Relaxed structures from a DFT study of Hf on W's site at the 1/2⟨111⟩ 71° mixed dislocation in W (Im-3m)

They can include metastable forms and reference structures, such as a clean host or a free molecule. Learned potentials proposed many of the starting structures, and made any amorphous part.

The defect in the dipole's cell (HfW608), relaxed in PBEsol with the first 417 atoms held:
609
Lattice="37.532 0 -0.4553 1.2473 31.2353 0.4388 0 0 8.1959" pbc="T T T"
W 36.922 8.81 -0.157
W 33.022 10.916 -0.154
W 36.726 13.341 -0.213
W 37.208 4.397 -0.07
W 25.363 6.362 -0.116
W 33.159 6.452 -0.11
W 17.566 6.561 -0.118
W 29.231 8.595 -0.12
W 21.526 8.669 -0.101
W 25.385 10.83 -0.106
W 17.797 11.057 -0.054
W 29.192 13.066 -0.135
W 21.614 13.177 -0.065
W 37.399 0.061 0.01
W 13.908 8.953 -0.039
W 6.756 9.249 0.12
W 10.371 11.446 0.058
W 6.653 13.708 0.131
W 2.994 11.273 0.212
W 3.523 6.744 0.343
W 3.838 2.419 0.469
W 7.911 0.322 0.568
W 7.907 4.784 0.565
W 15.943 0.062 0.672
W 11.978 2.424 0.666
W 35.546 11.012 0.735
W 35.432 15.554 0.689
W 16.131 4.413 0.751
W 27.957 6.356 0.797
W 20.171 6.474 0.792
W 35.771 6.537 0.798
W 12.288 6.76 0.789
W 24.091 8.611 0.802
W 31.803 8.641 0.783
W 16.423 8.842 0.838
W 27.934 10.818 0.79
W 20.313 10.959 0.836
W 24.13 13.098 0.822
W 31.718 13.124 0.751
W 27.919 15.289 0.785
W 35.968 2.169 0.872
W 12.826 11.303 0.92
W 16.62 13.393 0.892
W 20.399 15.504 0.876
W 16.709 17.959 0.935
W 9.076 9.259 1.008
W 9.16 13.718 0.997
W 12.926 15.843 0.955
W 9.161 18.182 1.005
W 5.337 20.39 1.029
W 12.977 20.359 0.983
W 1.452 22.523 1.033
W 16.852 22.491 0.982
W 9.16 22.655 1.008
W 13.052 24.835 1.013
W 5.264 24.85 1.003
W 9.16 27.111 1.008
W 5.193 29.272 0.968
W 13.122 29.267 1.047
W 5.451 11.428 1.072
W 1.678 13.475 1.123
W 5.385 15.907 1.051
W 1.591 18.018 1.079
W 1.912 8.925 1.174
W 2.36 4.516 1.311
W 6.277 6.861 1.318
W 2.561 0.18 1.399
W 6.558 2.53 1.437
W 10.575 0.283 1.526
W 37.806 20.226 1.523
W 14.682 2.297 1.61
W 10.719 4.663 1.593
W 34.229 13.221 1.635
W 37.92 15.684 1.569
W 18.784 4.309 1.671
W 34.549 4.293 1.742
W 22.768 6.404 1.702
W 30.556 6.389 1.712
W 14.949 6.658 1.708
W 26.66 8.584 1.707
W 18.968 8.748 1.732
W 34.368 8.715 1.682
W 30.483 10.849 1.685
W 22.843 10.88 1.731
W 26.659 13.057 1.709
W 30.436 15.331 1.663
W 11.452 9.096 1.848
W 15.3 11.17 1.795
W 19.111 13.28 1.779
W 22.894 15.396 1.759
W 15.421 15.735 1.838
W 19.2 17.846 1.822
W 7.911 11.514 1.931
W 11.654 13.638 1.864
W 7.902 15.95 1.929
W 11.69 18.141 1.892
W 15.507 20.279 1.878
W 7.886 20.421 1.924
W 4.017 22.598 1.932
W 11.729 22.629 1.912
W 15.649 24.765 1.923
W 7.863 24.883 1.917
W 3.912 27.032 1.891
W 11.777 27.084 1.933
W 7.839 29.327 1.903
W 4.376 9.074 2.019
W 4.16 13.613 1.998
W 4.102 18.114 1.963
W 15.78 29.173 1.978
W 0.517 11.131 2.072
W 0.861 6.637 2.158
W 5.245 0.282 2.342
W 1.129 2.289 2.257
W 5.096 4.655 2.27
W 9.261 2.533 2.429
W 13.256 0.18 2.469
W 17.369 2.176 2.541
W 9.531 6.867 2.54
W 36.726 13.341 2.519
W 32.94 15.429 2.542
W 36.627 17.897 2.471
W 13.451 4.529 2.555
W 25.363 6.362 2.616
W 33.159 6.452 2.622
W 17.566 6.561 2.614
W 29.231 8.595 2.612
W 21.526 8.669 2.631
W 36.922 8.81 2.575
W 25.385 10.83 2.626
W 33.022 10.916 2.578
W 29.192 13.066 2.597
W 25.4 15.314 2.639
W 37.399 0.061 2.742
W 37.208 4.397 2.662
W 13.908 8.953 2.693
W 17.797 11.057 2.678
W 21.614 13.177 2.667
W 14.137 13.515 2.74
W 17.91 15.619 2.723
W 10.371 11.446 2.79
W 10.42 15.925 2.807
W 14.206 18.062 2.78
W 6.628 18.173 2.849
W 18.023 20.182 2.768
W 10.435 20.409 2.82
W 6.588 22.644 2.835
W 14.294 22.57 2.815
W 2.66 24.786 2.824
W 10.456 24.877 2.831
W 6.541 27.09 2.815
W 2.529 29.18 2.769
W 10.478 29.326 2.844
W 6.756 9.249 2.852
W 2.994 11.273 2.944
W 6.653 13.708 2.863
W 2.88 15.809 2.904
W 2.798 20.323 2.869
W 14.401 27.02 2.856
W 3.523 6.744 3.075
W 3.838 2.419 3.201
W 7.911 0.322 3.3
W 7.907 4.784 3.297
W 15.943 0.062 3.404
W 11.978 2.424 3.398
W 35.432 15.554 3.421
W 16.131 4.413 3.483
W 27.957 6.356 3.529
W 20.171 6.474 3.524
W 35.771 6.537 3.53
W 12.288 6.76 3.521
W 24.091 8.611 3.534
W 31.803 8.641 3.515
W 27.934 10.818 3.522
W 35.546 11.012 3.467
W 31.718 13.124 3.483
W 27.919 15.289 3.517
W 35.968 2.169 3.604
W 16.423 8.842 3.57
W 20.313 10.959 3.568
W 24.13 13.098 3.554
W 16.62 13.393 3.624
W 20.399 15.504 3.608
W 9.076 9.259 3.741
W 12.826 11.303 3.652
W 9.16 13.718 3.729
W 12.926 15.843 3.687
W 16.709 17.959 3.667
W 9.161 18.182 3.737
W 12.977 20.359 3.715
W 16.852 22.491 3.714
W 9.16 22.655 3.74
W 13.052 24.835 3.745
W 5.264 24.85 3.735
W 9.16 27.111 3.74
W 5.193 29.272 3.7
W 5.451 11.428 3.804
W 5.385 15.907 3.783
W 1.591 18.018 3.811
W 5.337 20.39 3.761
W 1.452 22.523 3.765
W 13.122 29.267 3.779
W 1.912 8.925 3.906
W 1.678 13.475 3.855
W 2.36 4.516 4.043
W 6.277 6.861 4.05
W 2.561 0.18 4.131
W 6.558 2.53 4.169
W 10.576 0.283 4.258
W 14.682 2.297 4.342
W 10.719 4.663 4.325
W 37.92 15.684 4.301
W 37.806 20.226 4.255
W 18.784 4.309 4.403
W 22.768 6.404 4.434
W 30.556 6.389 4.444
W 14.949 6.658 4.44
W 26.66 8.584 4.439
W 34.368 8.715 4.414
W 30.483 10.849 4.417
W 26.659 13.057 4.441
W 34.229 13.221 4.367
W 30.436 15.331 4.395
W 34.549 4.293 4.474
W 18.968 8.748 4.464
W 22.843 10.88 4.463
W 15.3 11.17 4.526
W 19.111 13.28 4.511
W 22.894 15.396 4.491
W 11.452 9.096 4.58
W 11.655 13.638 4.596
W 15.421 15.735 4.57
W 19.2 17.846 4.554
W 11.69 18.141 4.624
W 15.507 20.279 4.61
W 11.729 22.629 4.644
W 7.863 24.883 4.649
W 3.912 27.032 4.623
W 7.839 29.327 4.635
W 7.911 11.514 4.663
W 4.16 13.613 4.73
W 7.902 15.95 4.661
W 4.102 18.114 4.695
W 7.886 20.421 4.656
W 4.017 22.598 4.664
W 15.649 24.765 4.655
W 11.777 27.084 4.665
W 15.78 29.173 4.71
W 4.376 9.074 4.751
W 0.517 11.131 4.804
W 0.861 6.637 4.89
W 1.129 2.289 4.989
W 5.096 4.655 5.002
W 5.245 0.282 5.074
W 13.256 0.18 5.201
W 9.261 2.533 5.161
W 36.627 17.897 5.203
W 17.369 2.176 5.273
W 13.451 4.529 5.287
W 25.363 6.362 5.348
W 17.566 6.561 5.346
W 9.53 6.866 5.272
W 29.231 8.595 5.344
W 36.922 8.81 5.307
W 33.022 10.916 5.31
W 29.192 13.066 5.329
W 36.726 13.341 5.251
W 32.94 15.429 5.274
W 37.207 4.397 5.394
W 33.159 6.452 5.354
W 21.526 8.669 5.363
W 13.908 8.953 5.425
W 25.385 10.83 5.358
W 17.797 11.057 5.41
W 21.614 13.177 5.399
W 25.4 15.314 5.371
W 37.399 0.061 5.474
W 10.371 11.446 5.522
W 14.137 13.515 5.472
W 17.91 15.619 5.455
W 10.42 15.925 5.539
W 14.206 18.062 5.511
W 18.023 20.182 5.5
W 14.294 22.57 5.547
W 6.541 27.09 5.547
W 2.529 29.18 5.501
W 6.756 9.249 5.584
W 6.653 13.708 5.595
W 2.88 15.809 5.636
W 6.628 18.173 5.581
W 2.798 20.323 5.601
W 10.435 20.409 5.552
W 6.588 22.644 5.567
W 2.66 24.786 5.556
W 10.456 24.877 5.563
W 14.401 27.02 5.588
W 10.478 29.326 5.576
W 2.994 11.273 5.676
W 3.523 6.744 5.807
W 3.838 2.419 5.933
W 7.911 0.322 6.032
W 7.907 4.784 6.029
W 15.943 0.062 6.136
W 11.978 2.424 6.13
W 16.131 4.413 6.215
W 31.803 8.641 6.246
W 35.546 11.012 6.199
W 31.718 13.124 6.215
W 27.919 15.289 6.249
W 35.432 15.554 6.153
W 35.968 2.169 6.336
W 27.957 6.356 6.261
W 20.171 6.474 6.256
W 35.771 6.537 6.262
W 12.288 6.76 6.253
W 24.091 8.611 6.266
W 16.423 8.842 6.302
W 27.934 10.818 6.254
W 20.313 10.959 6.3
W 24.13 13.098 6.286
W 20.399 15.504 6.34
W 12.826 11.303 6.384
W 16.62 13.393 6.356
W 12.926 15.843 6.419
W 16.709 17.959 6.399
W 12.977 20.359 6.447
W 16.852 22.491 6.446
W 5.193 29.272 6.432
W 9.076 9.26 6.472
W 5.451 11.428 6.536
W 9.16 13.718 6.46
W 5.385 15.907 6.515
W 1.591 18.018 6.543
W 9.161 18.182 6.469
W 5.337 20.39 6.493
W 1.452 22.523 6.497
W 9.16 22.655 6.472
W 13.052 24.835 6.477
W 5.264 24.85 6.467
W 9.16 27.111 6.472
W 13.122 29.267 6.511
W 1.912 8.925 6.638
W 1.678 13.475 6.587
W 2.36 4.516 6.775
W 6.277 6.861 6.782
W 2.561 0.18 6.863
W 6.558 2.53 6.901
W 10.575 0.283 6.99
W 37.92 15.684 7.033
W 37.806 20.226 6.987
W 14.682 2.297 7.074
W 18.784 4.309 7.135
W 10.719 4.663 7.057
W 34.368 8.715 7.146
W 30.483 10.849 7.149
W 34.229 13.221 7.099
W 30.436 15.331 7.127
W 34.549 4.293 7.206
W 22.768 6.404 7.166
W 30.556 6.389 7.176
W 14.949 6.658 7.172
W 26.66 8.584 7.171
W 18.968 8.748 7.196
W 22.843 10.88 7.195
W 26.659 13.057 7.173
W 19.111 13.28 7.243
W 22.894 15.396 7.223
W 11.452 9.096 7.312
W 15.3 11.17 7.259
W 11.654 13.638 7.328
W 15.421 15.735 7.302
W 19.2 17.846 7.286
W 15.507 20.279 7.342
W 7.911 11.514 7.395
W 7.902 15.95 7.393
W 4.102 18.114 7.427
W 11.69 18.141 7.356
W 7.886 20.421 7.388
W 4.017 22.598 7.396
W 11.729 22.629 7.376
W 15.649 24.765 7.387
W 7.863 24.883 7.381
W 3.912 27.032 7.355
W 11.777 27.084 7.397
W 15.78 29.173 7.442
W 7.839 29.327 7.367
W 4.376 9.074 7.483
W 0.517 11.131 7.536
W 4.16 13.613 7.462
W 0.861 6.637 7.622
W 1.129 2.289 7.721
W 5.096 4.655 7.734
W 5.245 0.282 7.806
W 13.256 0.18 7.933
W 9.261 2.532 7.893
W 36.627 17.897 7.935
W 17.369 2.176 8.005
W 13.451 4.529 8.019
W 9.531 6.866 8.004
W 32.94 15.429 8.006
W 25.4 15.314 8.103
W 14.137 13.515 8.204
W 17.91 15.619 8.187
W 14.206 18.062 8.244
W 18.023 20.182 8.232
W 2.529 29.18 8.234
W 10.42 15.925 8.271
W 6.628 18.173 8.313
W 2.798 20.323 8.333
W 10.435 20.409 8.284
W 6.588 22.644 8.299
W 14.294 22.57 8.279
W 2.66 24.786 8.288
W 10.456 24.877 8.295
W 14.401 27.02 8.32
W 6.541 27.09 8.279
W 10.478 29.326 8.308
W 2.88 15.809 8.368
W 25.342 1.909 -0.132
W 33.291 2.06 -0.054
W 29.278 4.148 -0.1
W 21.42 4.22 -0.143
W 26.122 24.3 0.165
W 22.343 26.715 0.157
W 22.56 31.062 0.241
W 26.535 28.723 0.294
W 30.579 30.957 0.378
W 30.768 26.588 0.459
W 34.701 28.955 0.459
W 35.306 20.106 0.641
W 34.975 24.602 0.558
W 20.039 2.068 0.734
W 31.662 17.625 0.715
W 31.452 22.163 0.686
W 27.98 1.909 0.812
W 24.044 4.155 0.78
W 31.906 4.207 0.823
W 27.911 19.721 0.783
W 24.165 17.6 0.85
W 20.518 20.068 0.92
W 24.364 22.143 0.876
W 20.853 24.58 1.005
W 1.274 26.946 0.972
W 17.033 26.931 1.043
W 25.069 26.577 1.112
W 21.127 28.948 1.101
W 25.242 30.953 1.182
W 29.269 28.7 1.282
W 33.263 31.063 1.319
W 29.61 24.375 1.411
W 33.475 26.727 1.408
W 37.387 29.072 1.388
W 33.918 22.311 1.536
W 37.586 24.701 1.461
W 34.143 17.763 1.59
W 30.373 19.81 1.64
W 22.697 1.974 1.665
W 30.627 1.968 1.748
W 26.66 4.126 1.706
W 26.66 17.521 1.717
W 26.747 21.968 1.711
W 22.991 19.934 1.796
W 19.393 22.396 1.876
W 23.488 24.477 1.928
W 19.677 26.829 1.961
W 23.825 28.819 2.044
W 19.874 31.18 2.041
W 27.911 30.913 2.147
W 27.912 26.439 2.2
W 36.153 26.844 2.331
W 31.997 28.828 2.254
W 35.955 31.18 2.251
W 36.435 22.427 2.416
W 32.324 24.489 2.379
W 32.83 19.964 2.499
W 25.341 1.91 2.599
W 29.279 4.149 2.632
W 21.42 4.22 2.589
W 29.168 17.53 2.582
W 29.07 21.988 2.59
W 33.291 2.061 2.678
W 21.683 17.723 2.706
W 25.446 19.792 2.658
W 21.904 22.284 2.756
W 18.247 24.678 2.831
W 26.236 24.358 2.892
W 22.349 26.713 2.887
W 18.446 29.065 2.904
W 26.548 28.705 3.015
W 22.56 31.064 2.972
W 30.577 30.955 3.109
W 30.752 26.585 3.186
W 34.7 28.954 3.19
W 34.974 24.601 3.287
W 31.662 17.625 3.447
W 35.307 20.105 3.373
W 31.452 22.164 3.42
W 27.981 1.908 3.545
W 20.039 2.068 3.467
W 24.044 4.155 3.513
W 27.91 19.723 3.515
W 31.907 4.207 3.556
W 24.166 17.6 3.583
W 24.363 22.143 3.605
W 20.517 20.068 3.652
W 20.855 24.58 3.738
W 1.275 26.946 3.704
W 25.071 26.578 3.839
W 17.032 26.931 3.775
W 21.128 28.948 3.834
W 25.241 30.955 3.914
W 29.271 28.707 4.009
W 29.591 24.364 4.137
W 33.478 26.726 4.137
W 37.388 29.072 4.12
W 33.263 31.063 4.052
W 37.587 24.701 4.192
W 34.143 17.762 4.322
W 33.917 22.31 4.269
W 22.697 1.973 4.397
W 26.66 4.126 4.438
W 26.66 17.521 4.449
W 30.374 19.808 4.371
W 26.742 21.978 4.439
W 30.628 1.968 4.48
W 22.991 19.935 4.529
W 19.393 22.395 4.608
W 23.502 24.474 4.648
W 19.68 26.83 4.693
W 27.91 26.439 4.826
W 23.825 28.824 4.77
W 19.874 31.18 4.773
W 27.906 30.913 4.875
W 31.997 28.823 4.98
W 35.956 31.18 4.982
W 36.435 22.427 5.147
W 32.338 24.492 5.099
W 36.155 26.844 5.062
W 32.831 19.962 5.231
W 25.341 1.91 5.332
W 21.42 4.219 5.321
W 29.168 17.53 5.314
W 29.065 21.978 5.318
W 33.291 2.061 5.41
W 29.278 4.148 5.364
W 21.683 17.724 5.438
W 25.447 19.793 5.389
W 21.904 22.284 5.488
W 26.217 24.369 5.618
W 18.249 24.678 5.563
W 22.353 26.715 5.617
W 18.447 29.065 5.636
W 26.551 28.699 5.741
W 22.559 31.063 5.704
W 30.577 30.953 5.841
W 30.754 26.584 5.914
W 34.701 28.955 5.922
W 34.976 24.601 6.02
W 35.307 20.106 6.105
W 31.452 22.163 6.149
W 20.039 2.068 6.199
W 24.044 4.154 6.245
W 31.662 17.625 6.179
W 27.909 19.721 6.247
W 27.98 1.907 6.276
W 31.907 4.208 6.288
W 24.165 17.601 6.315
W 24.363 22.144 6.339
W 20.518 20.068 6.384
W 1.274 26.946 6.437
W 20.855 24.581 6.467
W 17.033 26.931 6.507
W 25.055 26.581 6.567
W 21.128 28.948 6.565
W 25.239 30.957 6.645
W 29.283 28.724 6.73
W 33.263 31.062 6.782
W 29.703 24.307 6.864
W 37.587 24.701 6.925
W 33.485 26.727 6.868
W 37.388 29.072 6.852
W 33.917 22.312 7
W 22.698 1.971 7.129
W 34.143 17.762 7.055
W 30.372 19.81 7.104
W 30.626 1.966 7.212
W 26.66 4.127 7.17
W 26.66 17.52 7.181
W 26.745 21.971 7.166
W 22.993 19.936 7.261
W 19.393 22.395 7.34
W 23.487 24.478 7.382
W 19.679 26.829 7.424
W 23.824 28.82 7.506
W 19.874 31.18 7.505
Hf 27.911 26.399 7.611
W 27.909 30.912 7.609
W 31.998 28.825 7.714
W 35.956 31.18 7.715
W 32.339 24.492 7.84
W 36.154 26.844 7.796
W 36.436 22.427 7.88
W 29.168 17.529 8.046
W 32.829 19.965 7.963
W 25.448 19.794 8.122
W 29.067 21.982 8.06
W 21.683 17.723 8.169
W 21.904 22.285 8.22
W 18.248 24.678 8.295
W 18.447 29.065 8.368
